DFT results

r2SCAN predicts that CePu2O6 (space group P-3m1) has an n-type DOS effective mass of 7.9 m_e, an effective conduction band density of states (300 K) of 5.5e+20 cm^-3, an energy offset of the next same-spin conduction band of 0.00 eV, an E_CBM(opposite spin) − E_CBM of 0.15 eV, a mh of 3.2 m_e and a hole DOS mass mdh of 2.0 m_e. r2SCAN+rVV10 gives LaAg8Te6 (space group R-3) a number of 4d electrons per silver atom in filled states of 9.9, a band center ε_4d − EF of occupied Ag states of -4.20 eV, a number of 5d electrons per lanthanum atom in filled states of 2.1, a number of 4f electrons per lanthanum atom in filled states of 0.2, a band center ε_4f − EF of occupied La states of -1.06 eV and a number of 5s electrons per tellurium atom in filled states of 1.8. r2SCAN predicts that Sr3Au3In8 (space group Immm) has a Drude plasma frequency of 3.60 eV, a Fermi velocity vF (rms) of 5.93 ×10⁵ m/s, a ρ0 × λ of 24.1 ×10⁻¹⁶ Ω m², a min. plasma freq. of 3.29 eV, an ωp,max of 3.90 eV and a resistivity scaling figure of merit ρλ for the best axis of 20.8 ×10⁻¹⁶ Ω m². r2SCAN shifted to the HSE06 gap gives CsInMo2O8 (space group P-3m1) an ordinary refractive index at 589 nm of 1.80 and a n (E ∥ c, λ = 589 nm) of 1.83. r2SCAN gives Sr3Ac2UN6 (space group C2/m) an energy above the convex hull of 0.0 meV/atom, an E_coh of 5.18 eV/atom, a density of 7.71 g/cm3 and a formation energy E_f calculated with spin–orbit coupling (SOC) of -1.311 eV/atom. r2SCAN gives HfNiP (space group Pnma) a Drude plasma frequency of 2.74 eV, a Fermi velocity vF (rms) of 3.04 ×10⁵ m/s, a ρ0 × λ of 20.7 ×10⁻¹⁶ Ω m², a min. plasma freq. of 2.30 eV, an ωp,max of 3.19 eV and a resistivity scaling figure of merit ρλ for the best axis of 15.0 ×10⁻¹⁶ Ω m². HSE06 predicts that YRhPdGe2 (space group I-4m2) has a computed band gap Eg of 0.00 eV. r2SCAN+rVV10 shifted to the HSE06 gap predicts that CIPS (copper indium thiophosphate) has a computed excess of the optical onset over the energy gap of 0.11 eV, a direct optical absorption onset E_onset at 10 μm⁻¹ of 3.54 eV, a direct optical absorption coefficient α at λ = 589 nm of 0.00 per μm and an ideal solar conversion efficiency of a 0.5 micron thick PV cell without phonon-assisted absorption of 6.9 %.